Gd2B5 (P21/c)
functional: r²SCAN
lightness in the CIE L*a*b* color space: 72
a* value: -1
CIE 1976 b* coordinate: 6
chroma C*: 6

Y3Zn9Sn2 (No. 71)
functional: r²SCAN
V/N: 18.9 Å³/atom